First-principles data

Within r2SCAN+rVV10//rev-vdW-DF2, NO adlayer on the Al-terminated Al3Ta (110) facet (1.4 nm² of surface per periodic cell) (remark: not checked against measurements) is found to have an average E_ads at 0.7 adsorbates/nm², negative for exothermic adsorption of -2.50 eV.

The band of the scissor of SiH2 bonded to Cl and Ge (one mode per cell) at the reacting site after the step SiH2Cl2(g) → SiH2Cl* + Cl* (at the two atoms of one dimer (bare Si and bare Ge)) on otherwise hydrogen-saturated 2×1 silicon (001) surface (cell covering 2.4 square nanometres) was studied in r2SCAN+rVV10 (remark: the product may have lower forms), where its harm. freq. equals 925 1/cm and its harmonic frequency of the deuterated isotopologue (D replacing H) equals 669 1/cm.